Calculated properties

## trigonal PtSe2(0001) on half-Heusler YPtSb(110)
r²SCAN+rVV10 with HSE06 band edges results
remark: this method failed a lab check: a barrier's change between two metals on one substrate
electron barrier: 0.79 eV
hole barrier: -0.15 eV

## VRh/ZnO(000-1) stack
r²SCAN with HSE06 band edges results
remark: this method failed its lab check
electron barrier: -0.24 eV
hole barrier: 2.74 eV

## PdTe2 on GaN(0001)
r²SCAN with HSE06 band edges results
remark: this method failed its lab check
electron barrier: 0.16 eV
hole barrier: 3.00 eV

## Rh on AlGaAs2(110)
r²SCAN with HSE06 band edges results
remark: this method failed a lab check: a barrier's change between two contacts on one III–V crystal; this method failed a lab check: a barrier's change between two nitrides or other such compounds on Si or Ge
electron barrier: 0.93 eV
hole barrier: 0.81 eV

## Pnma Co2Si(001) on Fm-3m BaO(100)
r²SCAN+rVV10 with HSE06 band edges results
remark: this method failed a lab check: a barrier's change between two metals on one substrate
electron barrier: 1.65 eV
hole barrier: 1.58 eV

## PtGe2/AlN(0001) stack
r²SCAN with HSE06 band edges results
remark: this method failed its lab check
electron barrier: 2.77 eV
hole barrier: 2.84 eV

## Co(0001) on Ta3N5(110) (pseudobrookite structure)
r²SCAN+rVV10 with HSE06 band edges results
electron barrier: 0.42 eV

## tetragonal TiAlN2(001) [rock salt (100)] on cubic Y3Al5O12(110)
r²SCAN+rVV10 with HSE06 band edges results
remark: this method failed a lab check: a barrier's change between two metals on one substrate
electron barrier: 0.93 eV
hole barrier: 5.32 eV

## Pm-3m YMg(110) on P-3m1 Ge2Sb2Te5(0001)
r²SCAN+rVV10 with HSE06 band edges results
remark: this method failed a lab check: a barrier's change between two metals on one substrate
electron barrier: -0.05 eV
hole barrier: 0.39 eV

## H in an interstitial site at the interface between PtSi(110) and the Si0.5Ge0.5(111) substrate, 1.25 × 10¹⁴ atoms per square centimeter
HSE results
remark: another sort of site lies lower; the Fermi level reaches a band edge; an idealized interface; the same calculation in r2SCAN failed its lab check
electron barrier: 0.99 eV
hole barrier: -0.07 eV

## K(110) deposited on LaOCl(001)
r²SCAN+rVV10 with HSE06 band edges results
electron barrier: 0.36 eV

## YGa6 on AlGaAs2(001)
r²SCAN with HSE06 band edges results
remark: this method failed its lab check
electron barrier: 0.57 eV
hole barrier: 1.17 eV

## CrB-type TaB(111) on α-GaGeTe(0001)
r²SCAN+rVV10 with HSE06 band edges results
remark: this method failed a lab check: a barrier's change between two metals on one substrate
electron barrier: 0.19 eV
hole barrier: 0.62 eV

## P63/mmc Cr2AlC(0001) on I-42d CuBSe2(110)
r²SCAN+rVV10 with HSE06 band edges results
remark: this method failed a lab check: a barrier's change between two metals on one substrate
electron barrier: 1.32 eV
hole barrier: 1.03 eV

## In(101) on CaWO4(112) (scheelite structure)
r²SCAN+rVV10 with HSE06 band edges results
electron barrier: 1.11 eV

## VPt3/diamond(110) stack
r²SCAN with HSE06 band edges results
remark: this method failed its lab check
electron barrier: 4.14 eV
hole barrier: 1.16 eV

## Cr3Ga on CdSe(000-1)
r²SCAN with HSE06 band edges results
remark: this method failed its lab check
electron barrier: -0.12 eV
hole barrier: 1.54 eV

## In substituting for Si at the C54-TiSi2(111)/Si(001) interface, 1.12 × 10¹⁴ atoms per square centimeter
r²SCAN results
remark: a nearly equal site gives another shift; an idealized interface; this method failed its lab check
electron barrier: 0.45 eV
hole barrier: 0.33 eV

## cubic TiC(100) on orthorhombic BaI2(100)
r²SCAN+rVV10 with HSE06 band edges results
remark: this method failed a lab check: a barrier's change between two metals on one substrate
electron barrier: 1.54 eV
hole barrier: 2.35 eV

## rhombohedral Sb(0001) on X1-La2SiO5(100)
r²SCAN+rVV10 with HSE06 band edges results
remark: this method failed a lab check: a barrier's change between two metals on one substrate
electron barrier: 3.66 eV
hole barrier: 2.58 eV

## Zr in place of Ni at the interface of NiSi2(111) on Si(111), type A, 1.95×10¹⁴ per cm²
HSE results
remark: another sort of site lies lower; an idealized interface; the same calculation in r2SCAN failed its lab check
electron barrier: 0.27 eV
hole barrier: 0.88 eV

## hexagonal HfB2(10-11) on monoclinic Lu2SiO5(20-1)
r²SCAN+rVV10 with HSE06 band edges results
remark: this method failed a lab check: a barrier's change between two metals on one substrate
electron barrier: 2.57 eV
hole barrier: 3.95 eV

## Eu on ZnO(0001)
r²SCAN with HSE06 band edges results
remark: this method failed its lab check
electron barrier: -0.53 eV
hole barrier: 3.03 eV

## Zr3Si2/Si(111) stack, with Ir segregation
r²SCAN with HSE06 band edges results
remark: this method failed its lab check
electron barrier: 0.38 eV
hole barrier: 0.74 eV

## F as an interstitial at the interface of CoSi2(001) on Si0.5Ge0.5(001), 1.62×10¹⁴ per cm²
HSE results
remark: another sort of site lies lower; a lone dopant may differ; an idealized interface; the same calculation in r2SCAN failed its lab check
electron barrier: 0.46 eV
hole barrier: 0.47 eV

## NbNi3/InAlAs2(001) stack
r²SCAN with HSE06 band edges results
remark: this method failed its lab check
electron barrier: 0.68 eV
hole barrier: 0.68 eV

## Cu(111) deposited on BaO(110)
r²SCAN+rVV10 with HSE06 band edges results
electron barrier: 1.15 eV

## CaSn3/InP(001) stack
r²SCAN with HSE06 band edges results
remark: this method failed its lab check
electron barrier: 0.15 eV
hole barrier: 1.19 eV

## CsCl-type HoHg(100) on hexagonal CdSe(11-20)
r²SCAN+rVV10 with HSE06 band edges results
remark: this method failed a lab check: a barrier's change between two metals on one substrate; 4f levels left out
electron barrier: -0.36 eV
hole barrier: 1.82 eV

## V3Pd on diamond(111)
r²SCAN with HSE06 band edges results
remark: this method failed its lab check
electron barrier: 3.89 eV
hole barrier: 1.41 eV

## interstitial oxygen segregated at the NiSi2(110)/Si(110) interface, 1.59 × 10¹⁴ atoms per square centimeter
r²SCAN results
remark: an idealized interface; this method failed its lab check
electron barrier: 0.29 eV
hole barrier: 0.49 eV

## a-Si0.9Ba0.1O1.9 gate dielectric on GaN
r²SCAN with hybrid band edges results
remark: a learned potential made the glass; this method failed a lab check: barrier for electrons
electron barrier: 3.676 eV